Simulation summary

HSE06 ΔSCF on r2SCAN geometries predicts that a Ga atom (neighbours O at 1.85, 1.85, 1.87 and 1.87 Å; nearest metal Ga at 3.03 Å; 3.84 Å from the defect) at interstitial H (charge +1; as a hydroxyl; nearest metals Zn at 2.2 Å, Zn at 2.4 Å, In at 2.5 Å, Ga at 2.7 Å and Ga at 2.8 Å) in InGaZnO₄ in the amorphous phase (remark: not checked against measurements; a learned potential made the glass; without the cell's charged background, about 0.2 eV higher per unit of positive charge) has a core-level Ga 2p binding-energy shift (relative to its element's mean in the defect-free film) of 0.35 eV.